{"compound": "gaseous HfCl2(NEt2)", "system": "name: dichloro(diethylamido)hafnium", "method": "G0W0@ωB97X-D3(BJ)//ωB97X-D3(BJ)", "remark": "not checked against measurements", "binding energy of the occupied level numbered 13 from the HOMO, degenerate sets counted once [eV]": 14.8, "binding energy of the occupied level numbered 14 from the HOMO, degenerate sets counted once [eV]": 16.1, "binding energy of the occupied level numbered 15 from the HOMO, degenerate sets counted once [eV]": 16.5, "binding energy of the occupied level numbered 16 from the HOMO, degenerate sets counted once [eV]": 19.4, "binding energy of the occupied level numbered 17 from the HOMO, degenerate sets counted once [eV]": 21.1, "binding energy of the occupied level numbered 18 from the HOMO, degenerate sets counted once [eV]": 23.2}
{"compound": "gaseous Zr(NEt2)", "system": "name: (diethylamido)zirconium", "method": "G0W0@ωB97X-D3(BJ)//ωB97X-D3(BJ)", "remark": "not checked against measurements; a ground state's spin is unsure", "binding energy of the occupied level numbered 13 from the HOMO, degenerate sets counted once [eV]": 21.1, "binding energy of the occupied level numbered 14 from the HOMO, degenerate sets counted once [eV]": 23.0, "binding energy of the occupied level numbered 15 from the HOMO, degenerate sets counted once [eV]": 24.5, "binding energy of the occupied level numbered 16 from the HOMO, degenerate sets counted once [eV]": 27.4, "binding energy of the occupied level numbered 17 from the HOMO, degenerate sets counted once [eV]": 36.1, "binding energy of the occupied level numbered 18 from the HOMO, degenerate sets counted once [eV]": 37.1}